r2SCAN + T-matrix and Boltzmann transport predicts that the point defect Zr_C in 3C-SiC (neutral, Zr relaxed off the site, like an interstitial beside a vacancy, 1e20 defects/cm³) (remark: this method missed its lab check; may not be converged in the phonon mesh) has a lattice thermal conductivity at 200 K of 181 W/(m K), a lattice thermal conductivity at 400 K of 121 W/(m K) and a lattice thermal conductivity at 600 K of 93.6 W/(m K).